{"compound": "amorphous Si2N2O with 1.7 NH2, 3.4 OH and 3.4 NH per nm²", "system": "etch step (*NH)(*O)Si(OH)2 + H2O(g) → (*NH)Si(OH)3 + *OH (H2O breaking the Si-O back bond, with a neighbouring group of the surface as the proton's relay; once the site has reacted with 1 H2O), at the Si that starts bonded to O at 1.62, O at 1.63, O at 1.66 and N at 1.71 Å, whose 1.66 Å bond breaks, 1.18 nm² cell", "method": "r2SCAN+rVV10", "remark": "its edge-sharing tetrahedra may be unusually reactive; one patch of a glass that a learned potential made; one site of one small amorphous model; the surface is metastable, as it has a lower form", "dipole change Δμ per cell along the outward surface normal (adsorbed-product state minus starting surface) [e Å]": -0.03}
{"compound": "hydroxylated α-Al2O3(1-102), with 4.1 terminal OH and 4.1 bridging OH per nm²", "system": "etch step *Al + *OH + HF(g) + NH3(g) → *Al-F + H2O(g) + NH3(g) (HF turning OH into H2O, with NH3 as the proton's relay), 1.22 nm² cell", "method": "r2SCAN+rVV10", "remark": "the saddle covers only a later part of the step", "change Δp in the outward component of the cell's electric dipole moment from the starting surface to the activated complex [e Å]": 0.11}
{"compound": "amorphous SiO2 with a surface OH density of 4.1 nm⁻²", "system": "etch step (*O)SiF3 + CHF3(g) → *OCHF2 + SiF4(g) (CHF3 breaking the last Si-O back bond; once the site has reacted with 2 HF), scission of the 1.60 Å bond at the Si with starting bonds Si-F 1.56, 1.57, 1.57 Å and Si-O 1.60 Å, in-plane cell area 1.45 nm²", "method": "r2SCAN+rVV10", "remark": "one patch of a glass that a learned potential made; one site of one small amorphous model; the saddle may be that of another motion; the surface is metastable, as it has a lower form", "change Δp in the outward component of the cell's electric dipole moment from the starting surface to the activated complex [e Å]": -0.28}
{"compound": "β-Si3N4(0001) with 6.0 OH and 6.0 NH per nm²", "system": "etch step (*N)Si(OH)3 + H2O(g) + H2O(g) → *NH + H2O(g) + Si(OH)4(g) (H2O breaking the last Si-N back bond, with a second H2O as the proton's relay; once the site has reacted with 2 H2O), 1.50 nm² cell", "method": "r2SCAN+rVV10", "remark": "the reference surface relaxed to a lower form; the surface is metastable, as it has a lower form", "change Δp in the outward component of the cell's electric dipole moment from the starting surface to the activated complex [e Å]": 0.09, "change in outward dipole moment per cell after the reaction step and removal of any gaseous product, relative to the surface before the step [e Å]": 0.03}
{"compound": "clean AlN(10-10) surface", "system": "etch step CCl4(g) → CCl3 (on 2 Al) + Cl (on 1 Al), where the CCl3 is held only through its Cl, with no bond from its C to the surface (CCl4 breaking its C-Cl bond), periodic slab with a lateral area of 0.93 nm²", "method": "r2SCAN+rVV10", "remark": "a far lower form of the product probably exists", "dipole change Δμ per cell along the outward surface normal (adsorbed-product state minus starting surface) [e Å]": 0.18}
{"compound": "H-Ge(110) surface with each top Ge atom singly terminated", "system": "etch step (*Ge)(*GeH)GeF2 + H2O(g) → (*Ge)GeF2(OH) + *GeH2 (H2O breaking the Ge-Ge chain bond; once the site has reacted with 1 HF), periodic slab with a lateral area of 1.36 nm²", "method": "r2SCAN+rVV10", "change Δp in the outward component of the cell's electric dipole moment from the starting surface to the activated complex [e Å]": 0.20, "Hirshfeld charge on the reacting O atom at the transition state [e]": -0.18, "Hirshfeld charge on the reacting H atom at the transition state [e]": 0.05, "dipole change Δμ per cell along the outward surface normal (adsorbed-product state minus starting surface) [e Å]": 0.09}
{"compound": "H-Si(110) surface with each top Si atom singly terminated", "system": "etch step (*Si)(*SiH)2SiF + H2O2(g) → (*Si)(*SiH)SiF(OH) + *SiH(OH) (H2O2 breaking the Si-Si chain bond), periodic slab with a lateral area of 1.25 nm²", "method": "r2SCAN+rVV10", "change in outward dipole moment per cell after the reaction step and removal of any gaseous product, relative to the surface before the step [e Å]": 0.15}
{"compound": "fluorinated (110) surface of rutile SnO2, with terminal and bridging F at 4.7 and 4.7 nm⁻² respectively", "system": "etch step *SnF2 + HCl(g) → *SnF2-Cl + H (on 1 O) (HCl splitting its H-Cl bond), initial Sn coordination: O at 2.02, O at 2.02, O at 2.03, O at 2.03, F at 2.08, F at 2.08 Å, lateral cell area 1.29 nm²", "method": "r2SCAN+rVV10", "remark": "sensitive to the slab's thickness", "dipole change Δμ per cell along the outward surface normal (adsorbed-product state minus starting surface) [e Å]": -0.03}
{"compound": "amorphous HfO2 with 6.7 OH per nm²", "system": "reaction O-H* + Si2Cl6 → O-Si(SiCl3)Cl2* + HCl (first ligand exchange; SiCl3 = trichlorosilyl), 1.19 nm² cell", "method": "r2SCAN+rVV10", "remark": "one patch of a glass that a learned potential made; other bonds change too; the saddle covers only part of the step", "change in outward electric dipole moment per cell on forming the activated complex from the unreacted surface [e Å]": -0.64, "Hirshfeld charge on the reacting O atom in the transition state [e]": -0.26, "Hirshfeld charge on the reacting H atom in the transition state [e]": 0.13, "Hirshfeld charge on the reacting Si atom in the transition state [e]": 0.32, "Hirshfeld charge on the reacting Cl atom in the transition state [e]": -0.25}
{"compound": "GaP(001)-2×4 mixed-dimer surface, clean", "system": "reaction Si2H6(g) → SiH3* + SiH3* (dissociative adsorption; SiH3 goes to the Ga atom and SiH3 to the P atom) at the two atoms of one dimer (bare Ga and bare P), periodic cell with a 2.36 nm² cross section", "method": "r2SCAN+rVV10", "remark": "the path's product lies well above the lowest", "change in the outward cell dipole on forming the adsorbed products, relative to the surface before the step [e Å]": -0.25}